Compound	Symmetry	Functional	Remark	Formation energy [eV/atom]
Fe₄Sb₄SeS₃	#1	MS-PBEl	doubtful: it includes the strain energy of another functional's geometry	-0.28
Ca₂Pd₆Ga	#12	DFT (PBEsol)	-	-0.62
IrPt₃	#129	DFT (PBEsol)	-	0.01
HfNbCoGe2	C2/m	DFT (PBEsol)	-	-0.61
YZr₂Zn₉	#166	vdW-DF3-opt1	doubtful: it includes the strain energy of another functional's geometry	-0.33
KSrRhH6	F-43m	rev-vdW-DF2	doubtful: it includes the strain energy of another functional's geometry	-0.49
Pd₆ZnSi	#139	PET-OMat-S (machine-learned potential)	-	-0.41
Li2MgZrS4	P2/m	PET-MAD-S 1.6 (machine-learned potential)	-	-1.74